compound	case	functional	remark	result
free-standing (011) slab of polar orthorhombic (Pca21) ZrO2 with 8 cation layers	P ∥ c, 4 H2O(ads) per face, 38 Å² cell	r²SCAN+rVV10	not checked against measurements	mean Bader charge of H2O bound to no cations (at the polarization's negative face) -0.01 e; d_avg(H2O–cation) for 1-coordinate H2O at the negative polar surface 2.29 Å; average QTAIM charge of H2O with 1 cation neighbor at the surface with negative polarization charge 0.01 e
freestanding (100)-oriented antipolar Pbca Hf0.5Zr0.5O2 thin film with a thickness of 6 cation layers	4 H2O adsorbed on each side of the slab per 27 Å² cell, Hf and Zr on alternating planes, indexed to a 10.0 × 5.2 × 5.1 Å bulk cell	r²SCAN+rVV10	not checked against measurements	mean net charge (Bader) on surface H2O with no bonded cation neighbours 0.00 e